Computed values

a collision-limit estimate on CCSD(T)//PBE0-D3(BJ) run on gas-phase reaction [ZrCl4]2 → 2 ZrCl4 (remark: not checked against measurements) finished: log₁₀ of the upper-bound high-pressure-limit rate coefficient in s⁻¹ at 200 °C = 12.7
a collision-limit estimate on ωB97M(2)//PBE0-D3(BJ) run on gas-phase reaction Al2Me6 → 2 AlMe3 (remark: not checked against measurements) finished: log₁₀ of the upper-bound high-pressure-limit rate coefficient in s⁻¹ at 200 °C = 10.7, log₁₀ of the upper-bound high-pressure-limit rate coefficient in s⁻¹ at 300 °C = 12.0, log₁₀ of the upper-bound high-pressure-limit rate coefficient in s⁻¹ at 400 °C = 13.0
a collision-limit estimate on PBE0-D3(BJ) run on gas-phase reaction SbH2(NiPr2) → SbH2 + NiPr2 (remark: not checked against measurements) finished: log₁₀ of the upper-bound high-pressure-limit rate coefficient in s⁻¹ at 200 °C = -1.6, log₁₀ of the upper-bound high-pressure-limit rate coefficient in s⁻¹ at 300 °C = 2.0, log₁₀ of the upper-bound high-pressure-limit rate coefficient in s⁻¹ at 400 °C = 4.4
a collision-limit estimate on CCSD(T)//PBE0-D3(BJ) run on gas-phase reaction In(NH2)(NMe2)2 → In(NH2)(NMe2) + NMe2 (remark: not checked against measurements) finished: log₁₀ of the upper-bound high-pressure-limit rate coefficient in s⁻¹ at 200 °C = -7.4, log₁₀ of the upper-bound high-pressure-limit rate coefficient in s⁻¹ at 300 °C = -2.7, log₁₀ of the upper-bound high-pressure-limit rate coefficient in s⁻¹ at 400 °C = 0.5
a collision-limit estimate on r2SCAN-D4//PBE0-D3(BJ) run on gas-phase reaction SiBr(OMe)3 → SiBr(OMe)2 + OMe (remark: not checked against measurements) finished: log₁₀ of the upper-bound high-pressure-limit rate coefficient in s⁻¹ at 200 °C = -31.8, log₁₀ of the upper-bound high-pressure-limit rate coefficient in s⁻¹ at 300 °C = -22.8, log₁₀ of the upper-bound high-pressure-limit rate coefficient in s⁻¹ at 400 °C = -16.5
a collision-limit estimate on ωB97M-V//PBE0-D3(BJ) run on gas-phase reaction In(MeCp) → In + MeCp (remark: not checked against measurements; spin-orbit coupling is treated only roughly) finished: log₁₀ of the upper-bound high-pressure-limit rate coefficient in s⁻¹ at 200 °C = -15.6, log₁₀ of the upper-bound high-pressure-limit rate coefficient in s⁻¹ at 300 °C = -10.0, log₁₀ of the upper-bound high-pressure-limit rate coefficient in s⁻¹ at 400 °C = -6.0
a collision-limit estimate on PBE0-D3(BJ) run on gas-phase reaction Ti(NHtBu)(OMe)3 → Ti(OMe)3 + NHtBu (remark: not checked against measurements) finished: log₁₀ of the upper-bound high-pressure-limit rate coefficient in s⁻¹ at 200 °C = -12.4, log₁₀ of the upper-bound high-pressure-limit rate coefficient in s⁻¹ at 300 °C = -6.4, log₁₀ of the upper-bound high-pressure-limit rate coefficient in s⁻¹ at 400 °C = -2.2
a collision-limit estimate on r2SCAN-D4//PBE0-D3(BJ) run on gas-phase reaction Rh(allyl)(C2H4)2 → Rh(allyl)(C2H4) + C2H4 (remark: not checked against measurements) finished: log₁₀ of the upper-bound high-pressure-limit rate coefficient in s⁻¹ at 200 °C = 3.9, log₁₀ of the upper-bound high-pressure-limit rate coefficient in s⁻¹ at 300 °C = 6.4, log₁₀ of the upper-bound high-pressure-limit rate coefficient in s⁻¹ at 400 °C = 8.2